Within r2SCAN+rVV10, the (11-20) facet of T2-Al2C2Mg in P-3m1 is found to have a semilocal ionization energy of 4.77 eV and a semi-local DFT electron affinity (EA) of 2.68 eV. MnP2O7 in P63/m was studied in r2SCAN+U, where its mean atomic volume equals 12.2 A^3/atom. LiNbO6U in P21/c was studied in DFT-r2SCAN, where its formation enthalpy equals -3.00 eV/atom. Within DFT-r2SCAN, Ca3Ga3NbSi2O14 in P321 is found to have a net spin moment of 0.00 μB/atom.